DFT results

4H-carborundum, Al-on-Si substitution adjacent to a B-on-Si substitution (Al$_{\mathrm{Si}}$–B$_{\mathrm{Si}}$), minimum-energy configuration at every charge state
functional: HSE
remark: the pair may not be bound; its two charges lie on unlike sites or axes; not checked against measurements
(-1/-2) charge transition level above the VBM at -1.5% hydrostatic volume change: 0.965 eV
(-1/-2) charge transition level above the VBM at +1.5% hydrostatic volume change: 1.069 eV
thermodynamic transition level ε(-1/-2) relative to the valence band maximum under +2% biaxial strain in the (001) plane: 1.125 eV
thermodynamic transition level (-1/-2) relative to the valence band maximum, uniaxial stress along [100] giving -1% strain, energetically preferred orientation: 0.940 eV
thermodynamic transition level (-1/-2) relative to the valence band maximum, uniaxial stress along [100] giving +1% strain, energetically preferred orientation: 1.032 eV

m-hafnium dioxide, C-on-O substitution adjacent to an Y-on-Hf substitution (C$_{\mathrm{O}}$–Y$_{\mathrm{Hf}}$), minimum-energy configuration at every charge state
functional: HSE
remark: the supercell may bias an open shell's anisotropy; not checked against measurements
(+2/0) charge transition level above the VBM at -1.5% hydrostatic volume change: 3.168 eV
(+2/0) charge transition level above the VBM at +1.5% hydrostatic volume change: 3.079 eV
thermodynamic transition level ε(+2/0) relative to the valence band maximum under -2% biaxial strain in the (001) plane: 3.239 eV
thermodynamic transition level ε(+2/0) relative to the valence band maximum under +2% biaxial strain in the (001) plane: 3.059 eV
Fermi level above E$_{V}$ at which the stable charge state changes between +2 and 0, at -1% strain under uniaxial stress along [100]: 3.156 eV
Fermi level above E$_{V}$ at which the stable charge state changes between +2 and 0, at +1% strain under uniaxial stress along [100]: 3.069 eV

rutile SnO2 (P42/mnm), vanadium (V, which isn't a vacancy) on Sn's site, in its lowest form at each charge
functional: HSE
remark: the supercell may bias an open shell's anisotropy; not checked against measurements
(0/-1) charge transition level above the VBM at -1.5% hydrostatic volume change: 2.883 eV
(0/-1) charge transition level above the VBM at +1.5% hydrostatic volume change: 2.699 eV
thermodynamic transition level ε(0/-1) relative to the valence band maximum under -2% biaxial strain in the (001) plane: 2.952 eV
thermodynamic transition level ε(0/-1) relative to the valence band maximum under +2% biaxial strain in the (001) plane: 2.657 eV
Fermi level above E$_{V}$ at which the stable charge state changes between 0 and -1, at -1% strain under uniaxial stress along [100]: 2.807 eV
Fermi level above E$_{V}$ at which the stable charge state changes between 0 and -1, at +1% strain under uniaxial stress along [100]: 2.776 eV

zincblende gallium(III) phosphide, antisite Ga on the P sublattice (Ga$_{\mathrm{P}}$), minimum-energy configuration at every charge state
functional: HSE
remark: not checked against measurements
(-1/-2) charge transition level above the VBM at -1.5% hydrostatic volume change: 1.220 eV
(-1/-2) charge transition level above the VBM at +1.5% hydrostatic volume change: 1.205 eV
defect level (-1/-2) above E$_{v}$ with -2% biaxial strain in the (001) plane, in the energetically preferred orientation: 1.215 eV
defect level (-1/-2) above E$_{v}$ with +2% biaxial strain in the (001) plane, in the energetically preferred orientation: 1.127 eV
thermodynamic transition level (-1/-2) relative to the valence band maximum, uniaxial stress along [110] giving -1% strain, energetically preferred orientation: 1.203 eV
thermodynamic transition level (-1/-2) relative to the valence band maximum, uniaxial stress along [110] giving +1% strain, energetically preferred orientation: 1.196 eV